DFT results

optB88-vdW//r²SCAN+rVV10 predicts that the reaction HfCl4 → HfCl3* + Cl* at a full inhibitor layer of 1,2-ethanedithiol (bound by ethanedithiol + OH* → C2H5S2* + H2O; 3.3 per nm²) on amorphous HfO2 surface bearing 6.7 OH groups per nm² (slab cell with a surface area of 1.19 nm²) (remark: not checked against measurements; one patch of a glass that a learned potential made) has an energy of the transition state with respect to the separated reactants of -0.24 eV, a surface reaction barrier starting from the adsorbed state of 0.96 eV, a ΔE‡ shift of the TS level by the inhibitor (inhibited − uninhibited, best site on each) of 1.76 eV and a reaction energy from the separated reactants to the adsorbed products of -0.62 eV.
transition-state theory on rev-vdW-DF2//r²SCAN+rVV10 gives the reaction C4H10O3P* → C4H10O2P* + O* at a full inhibitor layer of butylphosphonic acid (bound by BuPO3H2 → PC4H10O3* + ½ H2; 5.4 per nm²) on clean (111) surface of copper (slab cell with a surface area of 1.48 nm²) (remark: r2SCAN+rVV10 missed its lab check on layers' densities and losses; faster ways of decomposing weren't searched; other bonds change too; the product can fall back, so it assumes a further step that takes 1 s; the products may lie far above their lowest places; with estimated vibrations) a base-10 logarithm of the per-site net rate in s⁻¹ at 150 °C, assuming no competing reactions of -23.6, a base-10 logarithm of the per-site net rate in s⁻¹ at 250 °C, assuming no competing reactions of -19.1 and a base-10 logarithm of the per-site net rate in s⁻¹ at 350 °C, assuming no competing reactions of -16.1.
r²SCAN+rVV10 predicts that the reaction [C4H9S]* + AlCl3 → Cl* + [C4H9S]AlCl2* at a full inhibitor layer of butanethiol (bound by BuSH → C4H9S* + ½ H2; 6.1 per nm²) on clean (110) surface of tungsten (slab cell with a surface area of 1.48 nm²) (remark: not checked against measurements; other bonds change too) has a reaction energy from the separated reactants to the adsorbed products of -0.04 eV and an overall energy change of reaction from isolated reactants to isolated products of 2.16 eV.
transition-state theory on r²SCAN+rVV10 gives the reaction [C4H7O2]* + Ru(EtCp)2 → EtCp* + [C4H7O2]Ru(EtCp)* (Ru(EtCp)2 = bis(ethylcyclopentadienyl)ruthenium) at a full inhibitor layer of butanoic acid (bound by nPrCOOH → C4H7O2* + ½ H2; 5.6 per nm²) on bare TiN(100) (1.78 nm² cell, gas at 10 Pa) (remark: not checked against measurements; from a constrained structure, not a true saddle; the final products' energy is unknown; with estimated vibrations) a base-10 logarithm of the per-site net rate in s⁻¹ at 150 °C, assuming no competing reactions of -87.6, a base-10 logarithm of the per-site net rate in s⁻¹ at 250 °C, assuming no competing reactions of -71.0 and a base-10 logarithm of the per-site net rate in s⁻¹ at 350 °C, assuming no competing reactions of -59.7.
transition-state theory on optB88-vdW//r²SCAN+rVV10 predicts that the reaction AlH3(NMe3) → AlH3* + NMe3 (AlH3(NMe3) = trihydrido(trimethylamine)aluminium) at a full inhibitor layer of (dimethylamino)trimethylsilane (bound by SiMe3(NMe2) + H* → SiC3H9* + C2H7N; 2.8 per nm²) on amorphous SiO2 surface bearing 4.1 OH groups per nm² (1.45 nm² surface unit cell, gas-phase pressure of 10 Pa) (remark: not checked against measurements; from a constrained structure, not a true saddle; one patch of a glass that a learned potential made; the products lie above the transition state; the slab has a lower form; with estimated vibrations) has a base-10 logarithm of the per-site net rate in s⁻¹ at 150 °C, assuming no competing reactions of -2.1, a base-10 logarithm of the per-site net rate in s⁻¹ at 250 °C, assuming no competing reactions of -1.0 and a base-10 logarithm of the per-site net rate in s⁻¹ at 350 °C, assuming no competing reactions of -0.2.
transition-state theory on optB88-vdW//r²SCAN+rVV10 predicts that the reaction TiBr4 → TiBr4* (between the inhibitors) at a full inhibitor layer of butanethiol (bound by BuSH → C4H9S* + ½ H2; 5.7 per nm²), less one molecule per cell, on clean (0001) surface of ruthenium (1.57 nm² surface unit cell, gas-phase pressure of 10 Pa) (remark: not checked against measurements; from a constrained structure, not a true saddle; the adsorbed precursor is ionized, so this holds only at about one per cell; the inhibitors move aside, over an unknown barrier; the product can fall back, so it assumes a further step that takes 1 s; the top may be a constrained point on the way into the layer; with estimated vibrations) has a base-10 logarithm of the per-site net rate in s⁻¹ at 250 °C, assuming no competing reactions of -3.8, a base-10 logarithm of the per-site net rate in s⁻¹ at 400 °C, assuming no competing reactions of -3.6 and a base-10 logarithm of the per-site net rate in s⁻¹ at 550 °C, assuming no competing reactions of -5.2.